Simulation summary

Within r2SCAN on r2SCAN+rVV10 geometries, a Pbcn HfO<sub>2</sub> (110) slab in vacuum (4 cation layers) (indexing cell: 4.9 × 5.7 × 5.2 Å, adsorbates: none) (remark: not checked against measurements) is found to have a surface formation energy (mean of both faces) of 1.61 J m⁻², an energy measured from that of the bulk P21/c monoclinic structure of 585.5 meV per cation, a bulk energy of the parent phase with respect to monoclinic P21/c bulk of 92.7 meV per cation and an abs. face-to-face vacuum-level offset of 0.00 eV.
a slab model of the monoclinic ZrO<sub>2</sub> (-111) surface (P21/c, free-standing, 5 cation layers) (5 H<sub>2</sub>O adsorbed on each surface per 44 Å² cell) was studied in r2SCAN+rVV10 (remark: this method missed its lab check), where its surface formation energy (mean of both faces, relative to the crystal and free H2O at 0 K) equals -0.70 J m⁻² and its adsorption energy per H<sub>2</sub>O relative to the bare film (negative if favorable) equals -1.141 eV.
a Pbcn Hf<sub>0.5</sub>Zr<sub>0.5</sub>O<sub>2</sub> (101) slab in vacuum (7 cation layers) (clean slab, Hf and Zr on alternating planes, indexed to a 4.9 × 5.7 × 5.2 Å bulk cell) was studied in r2SCAN on r2SCAN+rVV10 geometries (remark: not checked against measurements), where its surface formation energy (mean of both faces) equals 1.61 J m⁻², its energy measured from that of the bulk P21/c monoclinic structure equals 695.2 meV per cation, its bulk energy of the parent phase with respect to monoclinic P21/c bulk equals 107.4 meV per cation and its abs. face-to-face vacuum-level offset equals 0.00 eV.